Computed values

Within DFT (PBEsol), WHfTiVO8 [P2] is found to have an average bond length from Ti to its 6 closest atoms of 1.978 angstrom and an average bond length from Hf to its 6 closest atoms of 2.062 angstrom. TiMnIr2Br12 [C2] was studied in rev-vdW-DF2, where its average bond length from Ti to its 6 closest atoms equals 2.529 angstrom and its average bond length from Mn to its 6 closest atoms equals 2.633 angstrom. ZnTiO3 [C2/m] was studied in DFT (PBE), where its average bond length from Ti to its 6 closest atoms equals 1.987 angstrom. Within DFT (PBEsol), HfTiN2 [P2/m] is found to have an average bond length from Ti to its 6 closest atoms of 2.167 angstrom.